the reaction Ti(CH3)2Cp2(g) + SiH3N(CH3)2(g) → TiSi(s) + 16/7 CpH(g) + HN(CH3)2(g) + H2(g) + 4/7 CH4(g) was studied in optB88-vdW//rev-vdW-DF2 (remark: this method missed its lab check, putting depositions too far uphill), where its E_elec(products) − E_elec(reactants) equals 1.09 eV, its ΔG_rxn (200 °C, each gas at 1 bar) equals -0.80 eV, its ΔG_rxn (300 °C, each gas at 1 bar) equals -1.17 eV and its ΔG_rxn (400 °C, each gas at 1 bar) equals -1.54 eV.
the reaction ZrF4(g) + 4 SiHCl3(g) + 4 H2(g) → ZrSi2(s) + 2 SiF2(g) + 12 HCl(g) was studied in RPBE//rev-vdW-DF2 (remark: this method missed its lab check, putting depositions too far uphill), where its E_elec(products) − E_elec(reactants) equals 11.36 eV, its ΔG_rxn (200 °C, each gas at 1 bar) equals 7.79 eV, its ΔG_rxn (300 °C, each gas at 1 bar) equals 7.08 eV and its ΔG_rxn (400 °C, each gas at 1 bar) equals 6.37 eV.
Within rev-vdW-DF2, the overall reaction WF6(g) + 3 CH3CH2OH(g) → W(s) + 3 CH3CHO(g) + 6 HF(g) (remark: this method missed its lab check, putting depositions too far uphill) is found to have an E_elec(products) − E_elec(reactants) of 5.40 eV, a ΔG_rxn (200 °C, each gas at 1 bar) of 1.47 eV, a ΔG_rxn (300 °C, each gas at 1 bar) of 0.74 eV and a ΔG_rxn (400 °C, each gas at 1 bar) of 0.01 eV.
the reaction 5 Mo(C6H6)2(g) + 3 SiH3CH3(g) → Mo5Si3(s) + 21/2 C6H6(g) + 15/2 H2(g) was studied in r²SCAN+rVV10//rev-vdW-DF2 (remark: this method missed its lab check, putting depositions too far uphill), where its E_elec(products) − E_elec(reactants) equals -8.25 eV, its ΔG_rxn (200 °C, each gas at 1 bar) equals -15.02 eV, its ΔG_rxn (300 °C, each gas at 1 bar) equals -16.29 eV and its ΔG_rxn (400 °C, each gas at 1 bar) equals -17.58 eV.
Within optB88-vdW//rev-vdW-DF2, the reaction 13 Al(CH3CH(CH2)CH3)3(g) + 9 Cu(P(CH3)3)Cp(g) → Cu9Al4(s) + 9 Al(CH3CH(CH2)CH3)2Cp(g) + 21 CH3C(CH2)CH3(g) + 9 P(CH3)3(g) + 21/2 H2(g) (remark: this method missed its lab check, putting depositions too far uphill) is found to have an E_elec(products) − E_elec(reactants) of 6.22 eV, a ΔG_rxn (200 °C, each gas at 1 bar) of -15.80 eV, a ΔG_rxn (300 °C, each gas at 1 bar) of -19.69 eV and a ΔG_rxn (400 °C, each gas at 1 bar) of -23.59 eV.
the reaction CoCp(CO)2(g) + 5/14 (CH3)3CNH2(g) → Co(s) + 15/14 CpH(g) + 5/14 CH3C(CH2)NH2(g) + 2 CO(g) was studied in RPBE//rev-vdW-DF2 (remark: this method missed its lab check, putting depositions too far uphill), where its E_elec(products) − E_elec(reactants) equals 2.06 eV, its ΔG_rxn (200 °C, each gas at 1 bar) equals 0.41 eV, its ΔG_rxn (300 °C, each gas at 1 bar) equals 0.10 eV and its ΔG_rxn (400 °C, each gas at 1 bar) equals -0.21 eV.
Within optB88-vdW//rev-vdW-DF2, the reaction 7 Al(CH3CH(CH2)CH3)3(g) + 2 Ni(acac)2(g) → Ni2Al3(s) + 4 Al(CH3CH(CH2)CH3)2(acac)(g) + 13 CH3C(CH2)CH3(g) + 13/2 H2(g) (acac: acetylacetonate) (remark: this method missed its lab check, putting depositions too far uphill) is found to have an E_elec(products) − E_elec(reactants) of -2.83 eV, a ΔG_rxn (200 °C, each gas at 1 bar) of -14.51 eV, a ΔG_rxn (300 °C, each gas at 1 bar) of -16.57 eV and a ΔG_rxn (400 °C, each gas at 1 bar) of -18.64 eV.
the reaction 2 MoOCl4(g) + 21/2 SiH2Cl2(g) → MoSi2(s) + MoO2Cl2(g) + 3/2 SiCl4(g) + 7 SiHCl3(g) + 7 H2(g) was studied in optB88-vdW//rev-vdW-DF2 (remark: this method missed its lab check, putting depositions too far uphill), where its E_elec(products) − E_elec(reactants) equals -4.99 eV, its ΔG_rxn (200 °C, each gas at 1 bar) equals -6.71 eV, its ΔG_rxn (300 °C, each gas at 1 bar) equals -7.01 eV and its ΔG_rxn (400 °C, each gas at 1 bar) equals -7.32 eV.
the reaction 5 Ni(dmap)2(g) + 13 Al(C2H5)3(g) → Ni5Al3(s) + 10 Al(C2H5)2(dmap)(g) + 19/2 C2H4(g) + 19/2 C2H6(g) (dmap: 1-dimethylamino-2-propoxide) was studied in r²SCAN+rVV10//rev-vdW-DF2 (remark: this method missed its lab check, putting depositions too far uphill), where its E_elec(products) − E_elec(reactants) equals -23.71 eV, its ΔG_rxn (200 °C, each gas at 1 bar) equals -29.53 eV, its ΔG_rxn (300 °C, each gas at 1 bar) equals -30.69 eV and its ΔG_rxn (400 °C, each gas at 1 bar) equals -31.81 eV.
the reaction NiCl2(g) + 1/2 N2H4(g) → Ni(s) + 1/2 N2(g) + 2 HCl(g) was studied in optB88-vdW//rev-vdW-DF2 (remark: this method missed its lab check, putting depositions too far uphill), where its E_elec(products) − E_elec(reactants) equals -1.44 eV, its ΔG_rxn (200 °C, each gas at 1 bar) equals -2.13 eV, its ΔG_rxn (300 °C, each gas at 1 bar) equals -2.23 eV and its ΔG_rxn (400 °C, each gas at 1 bar) equals -2.33 eV.
the conversion of 5 Ti(CH3)Cl3 and 21 SiH3Cl gas molecules into one formula unit of solid Ti5Si3 plus 18 SiH2Cl2, 11 H2 and 5 CH4 in the gas phase was studied in optB88-vdW//rev-vdW-DF2 (remark: this method missed its lab check, putting depositions too far uphill), where its E_elec(products) − E_elec(reactants) equals -3.52 eV, its ΔG_rxn (200 °C, each gas at 1 bar) equals -6.42 eV, its ΔG_rxn (300 °C, each gas at 1 bar) equals -7.07 eV and its ΔG_rxn (400 °C, each gas at 1 bar) equals -7.71 eV.
Within RPBE//rev-vdW-DF2, the reaction Rh(MeCp)(chd)(g) + 33/2 O3(g) → Rh(s) + C6H6(g) + 6 CO2(g) + 33/2 O2(g) + 9/2 H2O(g) (chd: 1,3-cyclohexadiene) (remark: this method missed its lab check, putting depositions too far uphill) is found to have an E_elec(products) − E_elec(reactants) of -58.85 eV, a ΔG_rxn (200 °C, each gas at 1 bar) of -65.87 eV, a ΔG_rxn (300 °C, each gas at 1 bar) of -67.39 eV and a ΔG_rxn (400 °C, each gas at 1 bar) of -68.87 eV.